Q: What does HSE06 give for Nb_Cu in hexagonal delafossite ScCuO2 (1 of 8 replaced) (remark: doubtful: differences from other cells or methods may come from unequal k-meshes, smearings or other settings)?
A: The largest on-site spin moment is 0.875 Bohr magnetons.